Compound; Symmetry; Case; Functional; Remark; Result
ZrN; Fm-3m; in shear on (111) along [1-10], other stresses relaxed; r²SCAN; not checked against measurements; engineering shear strain at peak shear stress 24.5 %
Ge; Fd-3m; ordered alloy with Ti substituting for 1 of 16 Ge atoms, neutral Ge15Ti supercell, space group F-43m, (111)[11-2] shear, all other stress components relaxed; PBEsol; "not checked against measurements; the structure may change to another form before the highest stress; the unstrained cell is only metastable, so the peak may mark the guest's rearrangement and not the crystal's failure; earlier instabilities weren't tested"; "engineering shear strain at peak shear stress 28 %; change in ideal shear strength relative to the pure host -29.0 %"
Be1 Se1; F-43m; pure shear stress on the (111) plane in the [-1-12] direction; PBEsol; not checked against measurements; engineering shear strain at peak shear stress 31.5 %
In2 O3; Ia-3; bixbyite, sheared along [1-11] on (011) planes, other stresses held at zero; PBEsol; "not checked against measurements; earlier instabilities weren't tested"; engineering shear strain at peak shear stress 24.5 %
Sn; I41/amd; white-tin-type structure, (010)[001] shear, other stresses relaxed; PBEsol; "not checked against measurements; so low a stress is rough, and there may be a later peak; the functionals may not fail in the same way; the crystal gives way abruptly"; engineering shear strain at peak shear stress 7.4 %